At the HSE06-D3(BJ)//r2SCAN+rVV10 level, MoO2Cl2 adsorbed on (0001)-oriented 4H-SiC whose topmost Si atoms each carry one OH (A = 0.98 nm² per cell) (remark: not checked against measurements; on the hexagonally stacked one of this polytype's two terraces) shows an adsorption energy for molecular (undissociated) adsorption, negative if favourable of -0.51 eV. At the r2SCAN+rVV10 level, w-GaN:B with B at 4.17% of cation sites ((0001) film, biaxial strain ε = 0%, one quasi-random cation arrangement in a Ga46B2N48 cell) (remark: not checked against measurements) shows a static dielectric constant perpendicular to c at fixed strain of 9.67 and a clamped static relative permittivity along the c axis of 10.64. According to HSE06-D3(BJ)//r2SCAN+rVV10, the reaction Ru(EtCp)(NC4H4) → C11H12NRu* + H* (by C-H scission; Ru(EtCp)(NC4H4) = (ethylcyclopentadienyl)(pyrrolyl)ruthenium) on amorphous MoO3 with 4.1 OH per nm² (a model of molybdenum's native oxide) (1.46 nm² cell) (remark: not checked against measurements; one patch of a glass that a learned potential made) has a reaction energy from the separated reactants to the adsorbed products of -1.09 eV. According to r2SCAN+rVV10, the reaction O-[C3H9Si]* + MoO2Cl2 → O-MoOCl2(O[C3H9Si])* at a full inhibitor layer of (dimethylamino)trimethylsilane (bound by SiMe3(NMe2) + H* → SiC3H9* + C2H7N; 2.0 per nm²), less one molecule per cell, on β-Si3N4(0001) with 6.0 OH/nm² and 6.0 NH/nm² (A = 1.50 nm² per cell) (remark: not checked against measurements; the slab has a lower form) has a reaction energy from the separated reactants to the adsorbed products of -0.45 eV. At the LAK + Boltzmann transport with a constant mean free path level, orthorhombic HfCuSi (Pnma) (r²SCAN geometry, b < a < c setting) (remark: the same calculation in r2SCAN missed its lab check) shows a weak-field ordinary Hall coefficient at 295 K with the magnetic field along the a axis of 3.05 ×10⁻¹⁰ m³/C, an ordinary low-field Hall coefficient RH for B ∥ b at 295 K (negative for electrons) of 3.96 ×10⁻¹⁰ m³/C, an initial slope dρ_H/dB of the ordinary Hall resistivity at 295 K for B ∥ c (negative if electron-like) of 1.48 ×10⁻¹⁰ m³/C and an orientationally averaged weak-field ordinary Hall coefficient at 295 K of 2.83 ×10⁻¹⁰ m³/C. According to PBE0-D3(BJ)//ωB97X-D3(BJ), the gas-phase dissociation Sn(OtBu)2 → Sn(OtBu) + OtBu (remark: not checked against measurements) has a bond cleavage energy at 0 K of 3.41 eV. According to LDA, perovskite SrTiO3 with 2 Gd for Sr and 1 Sr vacancy in 8 formula units (lowest arrangement found, stress-free, space group Pmm2, pseudocubic axes a ≤ b ≤ c) (remark: not checked against measurements) has a lattice parameter a of 3.810 Å, a unit cell parameter b of 3.810 Å, a c of 3.902 Å, a V/Z of 56.65 Å3 and an average cation–anion–cation bond angle between linked octahedra of 162.0 degrees. At the ωB97M-V//ωB97X-D3(BJ) level, the CoH + F⁻ channel of DEA to gaseous CoHF (remark: not checked against measurements) shows a minimum energy thermochemically required for the reaction at 0 K of 1.58 eV. According to r2SCAN+rVV10, tetragonal (P42/nmc) HfO2 with Be on 3.12% of the cation sites and compensating vacancies on 1.56% of the O sites (clamped to the polar phase's (111) plane at 0% biaxial strain, in its own lowest orientation, one quasi-random Hf31BeO63 cell) (remark: this method missed its lab check; the tetragonal cell is distorted, and is tetragonal only on average; linear only in small fields) has an orientationally averaged static dielectric constant, clamped cell of 40.8, a clamped out-of-plane static dielectric constant, with the fourfold axis tilted about 55° from the normal of 41.2, a minimum principal value of the static relative permittivity tensor at fixed strain of 19.3, an intermediate principal low-frequency dielectric constant at constant strain, ionic plus electronic of 49.8 and a highest principal static k value at fixed strain of 53.3. At the LDA level, the polar Pca2₁ phase of Hf0.5Zr0.5O2 with 6.25 cat.% Ba and 12.5 cat.% Ta (fully relaxed, single Hf13Zr13Ta4Ba2O64 SQS) (remark: not checked against measurements) shows a lattice parameter a of 5.230 Å, a b-axis lattice parameter of 5.035 Å and a lattice parameter c of 5.035 Å. At the r²SCAN level, polar orthorhombic (Pca21) HfO2 with Sn on 6.25% of the cation sites (biaxially strained (0%) (111) film, one Hf30Sn2O64 special quasi-random supercell, monodomain state, direction 1 the long axis and direction 3 the polar axis, with P measured from fluorite) (remark: not checked against measurements) shows a second-order elastic constant C11 of 340 GPa, a second-order elastic constant C22 of 408 GPa, a second-order elastic constant C33 of 399 GPa, a second-order elastic constant C23 of 126 GPa, a second-order elastic constant C13 of 88 GPa and a second-order elastic constant C12 of 129 GPa. According to r2SCAN+rVV10, WCl6 adsorbed on Ru(0001), with a quarter layer of O in hcp hollows (2×2) (coverage 0.99 per nm², reacted: split into WCl4 (on O and Ru) and 2 × Cl (on Ru), 2 W-Cl bonds opened) (remark: not checked against measurements) has an E_ads for reactive adsorption from the gas phase (negative if exothermic) of -6.18 eV.